Simulation summary

- baddeleyite-type (P21/c) ZrO2 with 4.69% of O sites left empty and no charge compensation of the vacancies, Zr32O61 supercell, zero stress: DFT-PBEsol (remark: not checked against measurements) relative energy with respect to the ferroelectric Pca2_1 phase -39.9 meV per formula unit
- tetragonal (P42/nmc) Hf0.5Zr0.5O2 with La on 3.12% of the cation sites, Al on 3.12% of the cation sites and compensating vacancies on 1.56% of the O sites, stress-free, one quasi-random Hf15Zr15LaAlO63 cell: DFT-r2SCAN (remark: the same calculation in r2SCAN+rVV10 missed its lab check; the tetragonal cell is distorted, and is tetragonal only on average) relative energy with respect to the ferroelectric Pca2_1 phase 6.5 meV per formula unit
- non-polar orthorhombic (Pbcn) Hf0.25Zr0.75O2 with Ce on 3.12% of the cation sites, stress-free, one quasi-random Zr24Hf7CeO64 cell: HSE06 on r²SCAN+rVV10 geometries (remark: not checked against measurements) relative energy with respect to the ferroelectric Pca2_1 phase 36.9 meV per formula unit
- ZrO2:In,Ta (3.12 and 3.12 cat%, respectively) in the monoclinic P21/c phase, zero stress, one Zr30InTaO64 special quasirandom structure (SQS): r²SCAN+rVV10 (remark: not checked against measurements) relative energy with respect to the ferroelectric Pca2_1 phase -31.9 meV per formula unit
- tetragonal HfO2:Ce (P42/nmc, Ce at 6.25% of cations), zero stress, one Hf30Ce2O64 special quasirandom structure (SQS): HSE06 on r²SCAN+rVV10 geometries (remark: the same calculation in r2SCAN+rVV10 missed its lab check) relative energy with respect to the ferroelectric Pca2_1 phase 64.2 meV per formula unit
- monoclinic (P21/c) Hf0.5Zr0.5O2 with Ge on 3.12% of the cation sites and uncompensated vacancies on 1.56% of the O sites, stress-free, one quasi-random Zr16Hf15GeO63 cell: DFT-PBEsol (remark: not checked against measurements) relative energy with respect to the ferroelectric Pca2_1 phase -43.7 meV per formula unit
- tetragonal (P42/nmc) Hf0.5Zr0.5O2 with In on 12.5% of the cation sites and compensating vacancies on 3.12% of the O sites, stress-free, one quasi-random Hf14Zr14In4O62 cell: DFT-r2SCAN (remark: the same calculation in r2SCAN+rVV10 missed its lab check; the tetragonal cell has distorted in this method) relative energy with respect to the ferroelectric Pca2_1 phase 6.8 meV per formula unit
- antipolar orthorhombic (Pbca) HfO2 with Al on 12.5% of the cation sites, Ge on 6.25% of the cation sites and compensating vacancies on 3.12% of the O sites, stress-free, one quasi-random Hf26Al4Ge2O62 cell: DFT-r2SCAN (remark: not checked against measurements; the polar phase is strongly distorted) relative energy with respect to the ferroelectric Pca2_1 phase 6.4 meV per formula unit
- antipolar o-ZrO2 (Pbca) with 12.5% of cation sites occupied by Y and 12.5% by Ta, zero stress, one Zr24Y4Ta4O64 special quasirandom structure (SQS): DFT-r2SCAN (remark: not checked against measurements) relative energy with respect to the ferroelectric Pca2_1 phase -7.7 meV per formula unit
- antipolar Pbca ZrO2 co-doped with 3.12% Al and 3.12% Ga on the cation sublattice and charge-compensated by 1.56% vacancies on the O sublattice, zero stress, one Zr30AlGaO63 special quasirandom structure (SQS): r²SCAN+rVV10 (remark: not checked against measurements) relative energy with respect to the ferroelectric Pca2_1 phase 3.7 meV per formula unit
- yttrium-doped tetragonal HfO2 (space group P42/nmc) with Y on 6.25% of its cation sites and compensating vacancies on 1.56% of its O sites, zero stress, one Hf30Y2O63 special quasirandom structure (SQS): DFT-r2SCAN (remark: the same calculation in r2SCAN+rVV10 missed its lab check; the tetragonal cell has distorted in this method) relative energy with respect to the ferroelectric Pca2_1 phase 42.1 meV per formula unit
- monoclinic (P21/c) ZrO2 with Gd on 3.12% of the cation sites and F on 1.56% of the anion sites, stress-free, one quasi-random Zr31GdO63F cell: DFT-PBEsol (remark: not checked against measurements) relative energy with respect to the ferroelectric Pca2_1 phase -48.4 meV per formula unit
- nonpolar orthorhombic Pbcn HfO2 co-doped with 3.12% Nb on the cation sublattice and 1.56% N on the anion sublattice, zero stress, one Hf31NbO63N special quasirandom structure (SQS): DFT (LDA) (remark: not checked against measurements) relative energy with respect to the ferroelectric Pca2_1 phase 118.7 meV per formula unit
- antipolar orthorhombic (Pbca) HfO2 with Al on 3.12% of the cation sites and Ta on 3.12% of the cation sites, stress-free, one quasi-random Hf30AlTaO64 cell: HSE06 on r²SCAN+rVV10 geometries (remark: not checked against measurements) relative energy with respect to the ferroelectric Pca2_1 phase -6.6 meV per formula unit
- vacancy-compensated Bi-doped Hf0.5Zr0.5O2 (monoclinic, P21/c) with 18.8% Bi on cation sites and 4.69% vacancies on O sites, zero stress, one Hf13Zr13Bi6O61 special quasirandom structure (SQS): HSE06 on r²SCAN+rVV10 geometries (remark: not checked against measurements) relative energy with respect to the ferroelectric Pca2_1 phase -8.6 meV per formula unit
- P21/c Hf0.5Zr0.5O2 co-doped with 3.12% Ta on the cation sublattice and 1.56% N on the anion sublattice, zero stress, one Zr16Hf15TaO63N special quasirandom structure (SQS): DFT-PBEsol (remark: not checked against measurements) relative energy with respect to the ferroelectric Pca2_1 phase -59.2 meV per formula unit
- erbium-doped tetragonal HfO2 (space group P42/nmc) with Er on 6.25% of its cation sites and compensating vacancies on 1.56% of its O sites, zero stress, one Hf30Er2O63 special quasirandom structure (SQS): DFT-r2SCAN (remark: the same calculation in r2SCAN+rVV10 missed its lab check; the tetragonal cell has distorted in this method) relative energy with respect to the ferroelectric Pca2_1 phase 43.6 meV per formula unit
- tetragonal HfO2:Ga,Nb (P42/nmc, 12.5% Ga and 12.5% Nb relative to all cations), zero stress, one Hf24Ga4Nb4O64 special quasirandom structure (SQS): HSE06 on r²SCAN+rVV10 geometries (remark: the same calculation in r2SCAN+rVV10 missed its lab check; the tetragonal cell is distorted, and is tetragonal only on average) relative energy with respect to the ferroelectric Pca2_1 phase -11.9 meV per formula unit
- antipolar orthorhombic (Pbca) HfO2 with Sn on 3.12% of the cation sites and uncompensated vacancies on 3.12% of the O sites, stress-free, one quasi-random Hf31SnO62 cell: HSE06 on r²SCAN+rVV10 geometries (remark: not checked against measurements) relative energy with respect to the ferroelectric Pca2_1 phase -2.7 meV per formula unit
- Si-substituted Pbca ZrO2 (antipolar orthorhombic), Si/(all cations) = 3.12%, zero stress, one Zr31SiO64 special quasirandom structure (SQS): DFT-PBEsol (remark: not checked against measurements) relative energy with respect to the ferroelectric Pca2_1 phase 2.0 meV per formula unit
- tetragonal (P42/nmc) Hf0.5Zr0.5O2 with W on 6.25% of the cation sites and compensating vacancies on 3.12% of the cation sites, stress-free, one quasi-random Zr15Hf14W2O64 cell: DFT-r2SCAN (remark: the same calculation in r2SCAN+rVV10 missed its lab check; the tetragonal cell is distorted, and is tetragonal only on average) relative energy with respect to the ferroelectric Pca2_1 phase 13.3 meV per formula unit
- non-polar orthorhombic (Pbcn) Hf0.5Zr0.5O2 with Ge on 18.8% of the cation sites, stress-free, one quasi-random Hf13Zr13Ge6O64 cell: r²SCAN+rVV10 (remark: not checked against measurements; the polar phase is strongly distorted) relative energy with respect to the ferroelectric Pca2_1 phase -1.4 meV per formula unit
- antipolar orthorhombic (Pbca) HfO2 with Al on 12.5% of the cation sites and compensating vacancies on 3.12% of the O sites, with the dopants filling adjacent cation planes in turn, normal to the polar phase's c axis, Hf28Al4O62 supercell, zero stress: DFT-PBEsol (remark: not checked against measurements) relative energy with respect to the ferroelectric Pca2_1 phase 11.6 meV per formula unit
- Ce-substituted Pbca Hf0.5Zr0.5O2 (antipolar orthorhombic), Ce/(all cations) = 9.38%, zero stress, one Zr15Hf14Ce3O64 special quasirandom structure (SQS): DFT-PBEsol (remark: not checked against measurements) relative energy with respect to the ferroelectric Pca2_1 phase -8.0 meV per formula unit